Calculated properties

With r2SCAN, we obtain for Ga2AlNSb2 (space group Imm2, #44) a unit cell dimension a of 3.869 Å, a lattice constant b of 11.94 Å, a c lattice constant of 5.513 Å, a density ρ of 5.529 g cm⁻³ and a mean NN distance of 2.203 Å.
Calculations on Ca2RhN2 (space group I4/mmm, #139) with r2SCAN yield an average volume per atom of 16 A^3/atom.
Calculations on K6O2Se (space group P-31m, #162) with PBEsol yield an incompressibility of 17 GPa.
With r2SCAN, we obtain for Mg2LaCu (space group F-43m, #216) an average volume per atom of 23 A^3/atom.
With HSE06+D3, we obtain for Y2O2BrI (space group P4mm, #99) a calculated minimum vertical band gap of 4.835 eV.
Calculations on Ti2VSi2Ge (space group Cmmm, #65) with LDA (remark: doubtful: it includes the strain energy of another functional's geometry) yield a ΔEf of -0.5 eV/atom.
With r2SCAN, we obtain for Hf2Sn (space group Cmmm, #65) (biaxial ε∥ = -1%, (100) plane) a unit cell dimension a of 4.526 Å, a lattice constant b of 14.02 Å, a c lattice constant of 4.033 Å, a density ρ of 12.34 g cm⁻³, a mean NN distance of 3.005 Å and a minimum distance from Hf to its nearest neighbors of 2.973 Å.
With r2SCAN, we obtain for ordered Mg0.25Cd0.75Se (space group P-43m, #215) a density ρ of 4.979 g cm⁻³, a mean NN distance of 2.607 Å, a unit cell dimension a of 6.091 Å and a mean distance d_avg of the 4 nearest atoms from the Se site of 2.638 Å.
Calculations on D019 MoIr3 (+2.4% (11-20) biaxial strain, out-of-plane dimension fixed) with PET-MAD-S 1.6 (machine-learned potential) (remark: without LO-TO splitting) yield an ω_max(Γ) of 179 cm⁻¹.
With PBEsol, we obtain for Zn5Pb (space group R32, #155) a DOS within ~0.2 eV of EF of 0.259 states/eV per atom, a C11 of 76.28 GPa, a C12 of 79.05 GPa, a C13 of 45.98 GPa, a C33 of 60.47 GPa and a C44 of 9.78 GPa.
With PBEsol, we obtain for Ca6Ni2PdIn3 (space group Cmmm, #65) a ΔEf of -0.3 eV/atom.
With HSE06, we obtain for ZnSe (space group P63/mmc) (remark: doubtful) a calculated minimum vertical band gap of 1.744 eV. When ZnSe (zincblende, F-43m) is measured, the band gap is 2.7 eV (298 K).
Calculations on SrCaY2Au4Zn4 (space group C2/m, #12) (biaxial ε∥ = +2.4%, (001) plane) with MACE-MPA-0 (machine-learned potential) (remark: without LO-TO splitting) yield an ω_max(Γ) of 156 cm⁻¹.
Calculations on Ta2AuAl (space group P4/mmm, #123) with HSEsol (remark: without LO-TO splitting) yield an ω_max(Γ) of 362 cm⁻¹.
With HISS, we obtain for SrCuAgGeS3Se (space group P1) (remark: doubtful: this method may have relaxed the cell to another structure than the given one) a me* of 0.23 m₀.
With PBEsol, we obtain for Y3LuCo4 (space group Cm) an incompressibility of 81 GPa.